DFT results

| crystal | space group | case | theory | result |
|---|---|---|---|---|
| L12 FePd<sub>3</sub> | - | - | PBEsol+DMFT | maximum long-time d-shell magnetic moment in the paramagnetic phase 3.022 Bohr magnetons; maximum instantaneous local moment of a d shell 3.126 Bohr magnetons |
| Ru<sub>4</sub>IrNi<sub>2</sub> | P3m1 | manganese dopant on a nickel site (Mn<sub>Ni</sub>) (site 4 of 4), 25% Mn-doped | PBEsol | density of states within about 0.4 eV of the Fermi energy 1.026 states/eV per atom |